Calculated properties

Im-3m Ta(100)/R-3c Fe2O3(01-12) junction | r2SCAN+rVV10 (remark: this method failed a lab check: work of separation) | work of separation 3.69 J m-2
Pmmn Ag3Sn(001)/I4_1/a NbO2(100) junction | r2SCAN+rVV10 (remark: this method failed a lab check: work of separation) | work of separation 0.709 J m-2
Pnma IrGe(101) on P63/mmc InSe(0001) | r2SCAN+rVV10 with HSE06 band edges (remark: this method failed a lab check: a barrier's change between two metals on one substrate) | Schottky barrier Φn 0.0254 eV | Schottky barrier Φp 1.10 eV
Fm-3m Na2O(111) on P63/mmc WSe2(0001), fit 2 | r2SCAN+rVV10 with HSE06 band edges | valence band offset of the film with respect to the substrate 0.333 eV | conduction band offset of the film with respect to the substrate 2.51 eV
Pnma CaTiO3(001)/Amm2 KNbO3(010) junction | r2SCAN+rVV10 | work of separation 2.38 J m-2 | d_min (film–substrate) 2.06 Å
rhombohedral Hf2NiGa3 (R-3m, no. 166), partner: Mg(0001) | r2SCAN+rVV10 | adhesion energy per unit area on Mg(0001) calculated with r2SCAN+rVV10 2.10 J m-2 | wetting ratio with the magnesium (0001) surface calculated using r2SCAN with the rVV10 van der Waals correction 1.484
Cmc21 Ca3Ti2O7(110) on C2/c GdNbO4(010) | r2SCAN+rVV10 | work of separation 1.14 J m-2 | d_min (film–substrate) 2.20 Å
Hf5BN4 (I4/m) | r²SCAN | shear modulus of elasticity 181 GPa | elastic modulus 440 GPa
Fm-3m CaTe(100)/I-42d ZnSnSb2(100) | r2SCAN+rVV10 with HSE06 band edges | valence band offset of the film with respect to the substrate -0.264 eV | conduction band offset of the film with respect to the substrate 1.40 eV
I4/mmm Pa(110) on I4/mmm In(101) | r2SCAN+rVV10 | work of separation 2.26 J m-2 | d_min (film–substrate) 3.32 Å | Φ(film) − Φ(substrate) -0.384 eV
R-3m RbHoSe2(10-14)/P6_3/mmc MoTe2(0001) junction, lattice match 2 | r2SCAN+rVV10 | work of separation 0.314 J m-2 | d_min (film–substrate) 3.71 Å | interface dipole (ID) -0.344 eV
P4/mmm FePt(101)/R-3c GaF3(01-12) junction | r2SCAN+rVV10 | d_min (film–substrate) 2.04 Å | interface dipole (ID) -2.95 eV
R-3m NaErS2(0001)/I-42d CuInS2(101) | r2SCAN+rVV10 with HSE06 band edges (remark: 4f levels left out) | valence band offset of the film with respect to the substrate 1.17 eV | conduction band offset of the film with respect to the substrate 3.12 eV
Fm-3m AgBr(110)/F-43m GaAs(110), lattice match 2 | r2SCAN+rVV10 with HSE06 band edges | valence band offset of the film with respect to the substrate -1.12 eV | conduction band offset of the film with respect to the substrate -0.478 eV
I4/mcm TlInSe2(110) on P63/mmc MoSe2(0001) | r2SCAN+rVV10 | work of separation 0.264 J m-2 | d_min (film–substrate) 3.55 Å | interface dipole (ID) -0.182 eV
R-3m LiPb(11-20) on P63/mcm Sc5Si3(10-10) | r2SCAN+rVV10 | work of separation 1.76 J m-2 | d_min (film–substrate) 2.58 Å | Φ(film) − Φ(substrate) 0.693 eV
C2/m NbAs2(001) on Fd-3m LaRh2(111) | r2SCAN+rVV10 | work of separation 3.43 J m-2 | d_min (film–substrate) 2.39 Å | Φ(film) − Φ(substrate) 2.89 eV
R-3m KLaO2(10-11) on Pmc21 AlInN2(010) [wurtzite (10-10)], fit 3 | r2SCAN+rVV10 with HSE06 band edges | valence band offset of the film with respect to the substrate -0.570 eV | conduction band offset of the film with respect to the substrate 2.04 eV
I4/mcm Ba3SiO5(112) on R-3 ZnTiO3(10-14) | r2SCAN+rVV10 with HSE06 band edges | valence band offset of the film with respect to the substrate 3.41 eV | conduction band offset of the film with respect to the substrate 3.58 eV
P63/mmc C(0001) on I-42d CaGeN2(100), fit 2 | r2SCAN+rVV10 (remark: this method failed a lab check: work of separation) | work of separation 0.410 J m-2
Fddd Sc2Se3(001) on F-43m BP(110) | r2SCAN+rVV10 | work of separation 0.381 J m-2 | d_min (film–substrate) 2.13 Å | interface dipole (ID) -0.693 eV
W5Si3/Si(111) stack | r2SCAN with HSE06 band edges | Schottky barrier Φn 0.449 eV | Schottky barrier Φp 0.670 eV
Rh(111) in contact with Al2O3(0001) (corundum type) | r2SCAN+rVV10 (remark: this method failed a lab check: a work of adhesion's change between two substrates) | work of separation 1.35 J m-2 | min(W_sep, 2γ_metal) 1.35 J m-2 | θc 120 degrees
NaCl-type strontium oxide | r²SCAN | shear modulus of elasticity 60 GPa | elastic modulus 148 GPa [lab value: shear modulus = 58.69 GPa (rock salt, single crystal, 298 K, Hill average from single-crystal constants, ultrasonic pulse), Young's modulus = 143 GPa (cubic, 293 K, polycrystal average from single-crystal data)]
Na0.5Ag0.5TaO3/KTaO3 interface grown on K0.5Ag0.5TaO3(001) | a dielectric-dependent hybrid with spin–orbit coupling (remark: this method failed a lab check: barrier for electrons) | conduction band offset of the second layer with respect to the first layer -0.320 eV
I4_1/amd YPO4(110)/Fd-3m CoCr2O4(111) junction | r2SCAN+rVV10 | work of separation 1.17 J m-2 | d_min (film–substrate) 1.93 Å | interface dipole (ID) 0.171 eV
Tl(0001) on HfO2(111) (baddeleyite structure) | r2SCAN+rVV10 | interface spacing 2.41 Å
P-3m1 La2O3(0001)/Fm-3m Be2C(111) | r2SCAN+rVV10 with HSE06 band edges | valence band offset of the film with respect to the substrate -3.48 eV | conduction band offset of the film with respect to the substrate -0.113 eV
orthorhombic Mn2FeGe3 (Cmmm, no. 65), partner: sapphire(0001), face: (0 0 1) | GGA-PBEsol | work of adhesion Wad to α-Al₂O₃(0001) (PBEsol) 1.21 J m-2
P6_3/mmc Hf(0001)/P6_3/mmc Ti2GaC(0001) junction | r2SCAN+rVV10 | work of separation 4.54 J m-2 | d_min (film–substrate) 3.12 Å | Φ(film) − Φ(substrate) -0.0883 eV
Fm-3m SrS(100) on R-3m RbLaO2(10-14) | r2SCAN+rVV10 with HSE06 band edges | valence band offset of the film with respect to the substrate 0.146 eV | conduction band offset of the film with respect to the substrate -1.18 eV
P63/mmc Ti3Al(10-10) on R-3m CuAlO2(01-12) | r2SCAN+rVV10 | d_min (film–substrate) 1.95 Å | interface dipole (ID) 0.375 eV